Calculated properties

| Crystal | Space group | Theory | Remark | Result |
|---|---|---|---|---|
| rhombohedral Al2 Ge1 Ni1 O6 | #146 | r2SCAN | the magnetic order is undecided | site magnetic moment (max.) 1.64 Bohr magnetons; saturation magnetisation μ_0M_s 0.26 T; FM stabilisation energy against the most favourable competing order 0.0 meV per magnetic atom |
| cubic Ag1 F6 K1 Ni1 | #216 | r²SCAN+U | - | site magnetic moment (max.) 1.46 Bohr magnetons; saturation magnetisation μ_0M_s 0.00 T |
| monoclinic O7 Ru1 V2 | #12 | r²SCAN+rVV10 | - | site magnetic moment (max.) 0.39 Bohr magnetons; saturation magnetisation μ_0M_s 0.00 T; FM stabilisation energy against the most favourable competing order -44 meV per magnetic atom |
| monoclinic Ba1 Ni1 O4 Y1 | #14 | r²SCAN+U | the magnetic order is undecided | site magnetic moment (max.) 0.89 Bohr magnetons; saturation magnetisation μ_0M_s 0.11 T; FM stabilisation energy against the most favourable competing order 0.0 meV per magnetic atom |